Calculated properties

Al₄N₃F₃ in C2, No. 5 by DFT-PBEsol -> polycrystalline shear wave velocity 5.171 km/s, θ_D from elastic constants 801.0 K
Mg7CdZn2S6Se4 in P1 by PET-OMat-S (machine-learned potential) -> polycrystalline shear wave velocity 2.495 km/s, θ_D from elastic constants 288.1 K
K₄MgNi₃F₁₂ in Im3̄m, No. 229 by PET-OMat-S+D3(BJ) (machine-learned potential) (remark: not the ground state) -> polycrystalline shear wave velocity 3.406 km/s, θ_D from elastic constants 478.3 K
Na₄MnNiCl₈ in P2/m, No. 10 by PET-OMat-S (machine-learned potential) -> polycrystalline shear wave velocity 2.180 km/s, θ_D from elastic constants 257.1 K